Crystal	Symmetry	System	Functional	Remark	Result
D019 WCo$_3$	P6$_3$/mmc	-	r²SCAN	-	density of states within about 0.4 eV of the Fermi energy 0.615 states/eV per atom; DOS spin polarization near E$_F$ -0.84 %; maximum spin magnetic moment on a single atom 0.588 Bohr magnetons
Pt$_2$PdAu$_9$	P4/mmm	neutral missing Pt atom, calculated in a cell of 24 atoms	HSE06	-	density of states within about 0.4 eV of the Fermi energy 0.260 states/eV per atom
Ba$_4$Au$_3$Al	Pmm2	neutral missing Ba atom (site 4 of 4), calculated in a cell of 32 atoms	r²SCAN	-	density of states within about 0.4 eV of the Fermi energy 0.721 states/eV per atom
Fe$_5$Co$_3$Pt$_8$	Pm	substitutional Ga impurity at the Fe site (site 3 of 5), 1 in every 10 substituted	r²SCAN+rVV10	-	density of states within about 0.4 eV of the Fermi energy 0.504 states/eV per atom; DOS spin polarization near E$_F$ -46.19 %; M$_{tot}$ per cell 47.23 Bohr magnetons; maximum spin magnetic moment on a single atom 3.391 Bohr magnetons
Hf$_6$PdGa$_2$	P$\bar{6}$2m	-	AM05	-	density of states within about 0.4 eV of the Fermi energy 0.886 states/eV per atom
CaAg$_6$Al$_6$	C2/m	substitutional In impurity at the Ag site (site 3 of 3), 1 in every 12 substituted	PBEsol	-	density of states within about 0.4 eV of the Fermi energy 0.301 states/eV per atom
LaPt$_2$AlSi	P4/nmm	-	WC	-	density of states within about 0.4 eV of the Fermi energy 0.675 states/eV per atom
ordered Mg$_{2.5}$Zn$_{0.5}$Ga	P6$_3$/mmc	substitutional Cu impurity at the Zn site, 1 in every 6 substituted	HISS	-	density of states within about 0.4 eV of the Fermi energy 0.227 states/eV per atom
1T-SiTe2	P-3m1	-	TASK	doubtful	density of states within about 0.4 eV of the Fermi energy 0.247 states/eV per atom
Y2Fe3Al	P63/mmc	neutral Al vacancy, 36-atom cell	HSE06	doubtful: the cells may be in different spin or electronic states, so their differences needn't come from the stated change	density of states within about 0.4 eV of the Fermi energy 0.590 states/eV per atom; DOS spin polarization near E$_F$ -29.31 %; M$_{tot}$ per cell 39.11 Bohr magnetons; maximum spin magnetic moment on a single atom 2.852 Bohr magnetons
TaCuAl6	P4/mmm	neutral Al-on-Ta antisite, 32-atom cell	r²SCAN-L	-	density of states within about 0.4 eV of the Fermi energy 0.447 states/eV per atom
Ba4ScBi3O12	Im-3m	Fe substituting for Bi, 1 in 6	r²SCAN	-	density of states within about 0.4 eV of the Fermi energy 0.088 states/eV per atom; DOS spin polarization near E$_F$ -20.26 %; M$_{tot}$ per cell 4.598 Bohr magnetons; maximum spin magnetic moment on a single atom 3.905 Bohr magnetons